Simulation summary

crystal; case; theory; remark; result
low-cristobalite SiO₂(101) carrying 4.9 single (Q³) SiOH groups per 100 Å²; reaction O-H* + ZrBr4 → O-ZrBr3* + HBr (first ligand exchange), cell area 1.63 nm²; HSE06-D3(BJ)//r²SCAN+rVV10; r2SCAN+rVV10 missed its lab check on barriers; "E_act (adsorbed reactants → TS) 0.71 eV; relative energy of the TS (separated reactants = 0) -0.52 eV; ΔE‡_rev (from an intermediate) 0.68 eV; effective barrier with desorption included (largest climb from any state to a later one along the reaction path) 0.71 eV"
Si(111), with one OH on each top Si atom; reaction O-H* + AlMe3 → O-AlMe2* + CH4 (first ligand exchange), 1.15 nm² cell; RPBE//r²SCAN+rVV10; r2SCAN+rVV10 missed its lab check on barriers; "E_act (adsorbed reactants → TS) 0.30 eV; relative energy of the TS (separated reactants = 0) 0.30 eV; reverse energy barrier from the product state before desorption 1.62 eV"
β-Si₃N₄(0001) with surface densities of 6.0 NH₂/nm² and 6.0 NH/nm²; etch step (*N)2(*NH)SiF + HF(g) → (*N)(*NH)SiF2 + *NH (HF breaking the Si-N back bond (to *N)), 1.50 nm² supercell; r²SCAN+rVV10; this method missed its lab check on barriers; "E(TS) − E(adsorbed state) 1.31 eV; transition-state energy vs. reactants at infinite separation 0.50 eV; reverse barrier 0.49 eV"
H-saturated Ge(100)-(2×1) dimer surface, one H per dimer atom; reaction Ge-H* + WF6 → Ge-F* + WHF5 (ligand's swap with surface hydrogen), 1.28 nm² supercell; r²SCAN+rVV10; "not checked against measurements; a higher saddle may lie on the way"; "barrier height referenced to the adsorbed state 0.97 eV; saddle-point energy relative to the separated reactants 0.62 eV; energy barrier of the reverse surface reaction, from adsorbed products 0.21 eV; overall reaction barrier, maximum energy rise from any state to a subsequent state, including product desorption 1.64 eV"